compound, system, functional, remark, ionisation energy [eV]
W3S4Se2, "2D sheet, -3% uniaxial strain along the shortest lattice vector", DFT-PBEsol, doubtful, 5.20